Sr₂TiPbO₆ in No. 123; HSE; calculated Eg^dir: 2.005 eV
ordered Hf₀.₂₅Zr₀.₇₅O₂ in No. 6, -1.2% biaxial strain in the (001) plane; GGA-PBE; hole effective mass mh* harmonically averaged over directions: 2.000 m_e